Simulation summary

DD-PBE0 on HSE06 geometries run on 4H-SiC, interstitial rhodium atom, 4H polytype, charge +1, spin 1, about C3v symmetry, nucleus: Rh with 6 Si at 2.17 to 2.58 Å and 6 C at 2.18 to 2.33 Å, part of the defect and with the most spin (remark: the ground state is unsure) finished: net spin on the atom (in its Voronoi cell) = 1.051 electrons
HSE06 run on HfSiO4 [I41/amd], Co on Hf's site, net spin 6 μB at charge +1 and 5 μB at charge 0 (remark: the same atoms are lower as another defect; the spin is unsure; such energies were too low in their lab check) finished: vertical emission energy if radiative (electron capture at charge +1) = 5.66 eV, vertical photoionization energy (hole release from charge +1) = 1.58 eV
transition-state theory on r²SCAN+rVV10 run on fluorine-doped silicate glass (SiOF) with 7 at% F (Si36F8O68 supercell), one Kr atom, at one cell's bottleneck, in a ring of 10 Si and 10 O atoms, centred 1.65 Å from the nearest atom of the undisturbed glass, closest contact Kr to F 2.71 Å (remark: not checked against measurements; the glass is a bond-switching model; may hold only below about 10^5 Pa; uncertain by an order of magnitude or more; a real film may be far more permeable) finished: log10 of the permeability in mol/(m s Pa) (that cell's, dilute gas, 25 °C) = -37.3
r²SCAN+rVV10 run on a single Pt adatom on monolayer h-BN under 3% of biaxial tension (remark: this method missed its lab check on metal adatoms) finished: adsorption energy from the free atom (negative if bound) = -1.925 eV
HSE06 run on MgO [Fm-3m], sodium-vacancy pair (Na_{Mg}–V_{O}), charge 0, spin 1/2, about C4v symmetry, nucleus: Na with 5 O at 2.21 to 2.22 Å, part of the defect, 4.27 Å from the atom with the most spin (remark: the isotropic part lacks core polarization) finished: isotropic ²³Na hyperfine coupling a = 42.1 MHz, axial ²³Na hyperfine coupling b (A∥ = a + 2b) = 6.76 MHz
ωB97X-D3(BJ) run on product complex (PC) for the abstraction GaF3(g) + GeH3(g) → GaF2(g) + GeH3F(g), doublet finished: entropy at 298 K and 1 bar relative to the separated reactants = -129.0 J/(mol K), total Hirshfeld charge on the first reactant's atoms = -0.35 e, net spin population on the first reactant's atoms = 0.99
transition-state theory on rev-vdW-DF2//r²SCAN+rVV10 run on H-covered AlN(000-1) surface, reaction GeH4(g) + H* → GeH3* + H2(g) (exchange with a surface group; the molecule's Ge atom gives one of its own H atoms to the leaving group, and takes the surface's) at a surface N atom, H on three top atoms in four, 1.00 nm² cell (remark: not checked against measurements; a lower path may exist) finished: log10 of the rate of crossing the barrier in s⁻¹ (from the gas at 1 Torr, per free site, 1100 °C) = -1.3, log10 of the rate of crossing the barrier in s⁻¹ (from the gas at 1 Torr, per free site, 1350 °C) = 0.0, log10 of the rate of crossing the barrier in s⁻¹ (from the gas at 1 Torr, per free site, 1600 °C) = 1.1, log10 of the rate constant of crossing the barrier in s⁻¹ (from an intermediate, 1100 °C) = 3.7, log10 of the rate constant of crossing the barrier in s⁻¹ (from an intermediate, 1350 °C) = 5.3, log10 of the rate constant of crossing the barrier in s⁻¹ (from an intermediate, 1600 °C) = 6.4
r²SCAN+rVV10//rev-vdW-DF2 run on cleavage of SiH3Cl* into SiH3* and Cl* on CoSi(100) with Co/Si termination and 1.9 preadsorbed Cp per nm², 1.56 nm² cell (remark: the same calculation in rev-vdW-DF2 missed its lab check on clean surfaces' barriers; it may split as it lands; the barrier may be too high, as the path starts above the reactants' lowest state; the slab's lower magnetic state isn't used) finished: activation barrier from the adsorbed reactant = 0.61 eV
r²SCAN+rVV10 run on Ti,C-codoped wurtzite AlN with 8.33% of the cation sites occupied by Ti and 8.33% of the anion sites by C, stress-free, one quasi-random Al44Ti4C4N44 cell, uniform polarization reversal through the layered hexagonal structure finished: mean travel of the anions relative to the cations = 1.143 Å, effective charge of an anion over its travel = -3.06 e
HSE06-D3(BJ)//r²SCAN+rVV10 run on hydroxylated monoclinic HfO2(001) surface bearing 7.6 bridging OH per nm², reaction O-H* + O-Ti(OiPr)3* → (O)2Ti(OiPr)2* + iPrOH (later ligand exchange; following O-H* + Ti(OiPr)4 → O-Ti(OiPr)3* + iPrOH; the grafted Ti is bonded to two O and one OH of the surface), 1.06 nm² cell finished: calculated gap of the thin slab with its surface states (before the step) = 5.36 eV, highest occupied level of the slab (before the step, relative to vacuum) = -6.94 eV, lowest unoccupied level of the slab (before the step, relative to vacuum) = -1.58 eV, calculated gap of the thin slab with its surface states (after the step, with any gaseous product gone) = 4.95 eV, highest occupied level of the slab (after the step, with any gaseous product gone, relative to vacuum) = -6.88 eV, lowest unoccupied level of the slab (after the step, with any gaseous product gone, relative to vacuum) = -1.93 eV
r2SCAN run on TiN [Fm-3m], ordered alloy formed by replacing 1 out of every 8 N atoms with F, neutral Ti8N7F cell of symmetry Fm-3m, in tension along [100], other stresses relaxed finished: strain energy (at 1% tensile strain) = 1.4 meV/atom, strain energy (at 2.5% tensile strain) = 8.2 meV/atom, strain energy (at 5% tensile strain) = 29.3 meV/atom, strain energy (at 7.5% tensile strain) = 59.5 meV/atom, strain energy (at 10% tensile strain) = 95.4 meV/atom, strain energy (at 12.5% tensile strain) = 133.7 meV/atom
HSE06 run on As dangling bond (backed by two Ga and one As) with added OH near the interface of Al2O3 on As-terminated GaAs(001), 1.2 Å into the GaAs from interface 2, the lower As-terminated (001) face of GaAs against Al2O3 (remark: one site in one model; the passivant also bonds to other atoms; this method missed its lab check) finished: isotropic As-75 hyperfine coupling of the atom with the most spin (charge state -1) = 661.5 MHz
HSE06 on r²SCAN geometries run on interstitial Pt in amorphous HfO2, charge +4, Fermi level at mid-gap, mean over cells' lowest sites (remark: not checked against measurements; a learned potential made the glass; the glass settled further in some cells) finished: solution energy (against a free Pt atom) = 0.30 eV
LAK on r²SCAN geometries run on amorphous indium-zinc oxide (2:1 In:Zn), O atom (neighbours Zn at 2.09 Å (which has 5 O), Zn at 2.14 Å (5 O), In at 2.22 Å (6 O), In at 2.25 Å (5 O); 2.76 Å from the defect) at an O vacancy with one H 3.6 Å away (charge 0; as H on metal; the missing O was bonded to 3 In; the metals nearest to the vacant site are In at 2.0 Å, In at 2.0 Å, In at 2.7 Å, In at 3.4 Å and In at 3.5 Å) (remark: not checked against measurements; a learned potential made the glass; it may ionize in a larger cell; this form is never the stable one in HSE06) finished: isotropic ¹⁷O hyperfine coupling = -41.5 MHz, principal ¹⁷O hyperfine value (smallest in size) = -31.9 MHz, principal ¹⁷O hyperfine value (middle in size) = -32.2 MHz, principal ¹⁷O hyperfine value (largest in size) = -60.4 MHz
HSE06 on r²SCAN geometries run on amorphous indium-gallium oxide (1:5 In:Ga), Ga atom (bonded to 4 O; 3.32 Å from the defect) at interstitial H (charge -1; as a hydroxyl; nearest metals Ga at 2.4 Å, Ga at 2.5 Å, Ga at 2.5 Å, Ga at 2.7 Å and Ga at 2.8 Å) (remark: such values missed their lab check; a learned potential made the glass; metals trap two of the electrons, and in HSE06 such forms are almost never as stable as charge +1; the sign means little, as η is near 1) finished: quadrupole coupling C_Q of ⁷¹Ga = 14.0 MHz
ωB97M-V with measured sublimation enthalpies run on the reaction W((CH3)3CN)2(N(CH3)2)2(g) + 3 H2(g) → W(s) + 4 HCN(g) + 8 CH4(g) (remark: this method missed its lab check) finished: reaction enthalpy at 298 K = 0.86 eV
PBEsol on r²SCAN geometries run on TaC [Fm-3m], interstitial vanadium atom (remark: not checked against measurements) finished: solution energy (against bulk V) = 7.80 eV
ωB97M-V//ωB97X-D3(BJ) run on gas-phase dissociative electron attachment e⁻ + Fe(chd)(CO)3 → Fe(CO)3⁻ + chd, chd: 1,3-cyclohexadiene (remark: not checked against measurements; the double hybrid and the other functionals disagree; a ground state's spin is unsure) finished: thermochemical threshold energy at 0 K = 1.00 eV
HSE06 on r²SCAN geometries run on amorphous indium gallium zinc oxide with an atomic ratio of In:Ga:Zn = 5:1:3, In atom (with a share of the trapped electrons; neighbours O at 2.19, 2.20 and 2.21 Å; nearest metal Zn at 2.75 Å; 4.07 Å from the defect) at interstitial H (charge -1; as a hydroxyl; nearest metals Zn at 2.6 Å, In at 2.6 Å, Ga at 2.6 Å, Zn at 2.6 Å and Ga at 2.7 Å) (remark: such values missed their lab check, which had only other elements; a learned potential made the glass; it may ionize in a larger cell; metals trap two of the electrons, and in HSE06 such forms are almost never as stable as charge +1; includes a lasting rearrangement of the glass) finished: quadrupole coupling C_Q of ¹¹⁵In = -389 MHz, field-gradient asymmetry η = 0.37
rev-vdW-DF2 run on SiH4 adsorbed on Si-terminated CoSi2(111) precovered with 2.7 Me-amd per nm², 1.49 nm² cell, Me-amd: N,N'-dimethylacetamidinate (remark: the layer rearranges into a lower form than its reference; the layer has a lower arrangement that the search missed) finished: net Bader charge on the adsorbate = -0.04 e, work function change on adsorption = 0.15 eV, highest harmonic wavenumber of the adsorbate = 2200 cm-1
r²SCAN+rVV10 run on β-phase Si3N4(0001) with 6.0 OH and 6.0 NH per nm² and 4.0 HF per nm² adsorbed on it, 1.50 nm² cell (remark: a rebuilt layer, which a real surface needn't reach; the starting surface has a lower form) finished: mean Bader charge before the modification (surface Si bonded to 1 F of the added atoms) = 3.23 e, mean Bader charge after the modification (surface Si bonded to 1 F of the added atoms) = 3.29 e, mean length of the intact back bonds to N before the modification (surface Si bonded to 1 F of the added atoms) = 1.735 Å, mean length of the intact back bonds to N after the modification (surface Si bonded to 1 F of the added atoms) = 1.718 Å
B3LYP-D4/C-PCM run on second saddle point for aqueous scission of the Si-N bond in Si(NH2)(OH)2-NHSiH3 by HF in the presence of HCl (silicon nitride cluster model), 3 further explicit waters, etchant at 1 mol/L, its parts already together, associative path; at this point: H transfer finished: Si-N distance (bond to the leaving group) = 1.805 Å, magnitude of the imaginary frequency = 866 cm-1
rev-vdW-DF2 run on monolayer MoTe2 with an adsorbed Ni_2 cluster, unreacted with the surface (remark: the same calculation in r2SCAN+rVV10 missed its lab check; an atom lies within the surface; rests on an intact structure that is metastable against reacting with the surface; the flat form isn't level) finished: energy of the heaped or upright form less the flat-lying form = -0.04 eV
one-shot HSE06 on r²SCAN+rVV10 orbitals and geometries run on free-standing (101) slab of tetragonal (P42/nmc) ZrO2 with 6 cation layers, indexed on a 3.6 × 3.6 × 5.2 Å cell, bare, doped with 2 Ga for Zr and 1 O vacancy per 45 Å² cell, dopants in the middle layers (remark: not checked against measurements; the doped film is only metastable) finished: solution energy (taking up β-Ga2O3 and giving off monoclinic ZrO2) = 0.920 eV per Ga